{"compound": "Ba4Bi2O", "space_group": "I4mm, No. 107", "system": "O monovacancy", "method": "r2SCAN+rVV10 with HSE06 band edges", "remark": "further charges may be stable", "unpaired electrons (charge +2)": 0.00, "unpaired electrons (charge +1)": 1}
{"compound": "RbI3", "space_group": "Pnma", "system": "I vacancy, site 4c at 0.34 0.25 0.35", "method": "r2SCAN+rVV10 with HSE06 band edges", "remark": "From another starting structure this defect rearranged the whole cell, so a lower form exists, its energies are upper limits, and its levels may be wrong", "unpaired electrons (charge +1)": 0.00, "unpaired electrons (charge 0)": 1, "unpaired electrons (charge -1)": 0.00}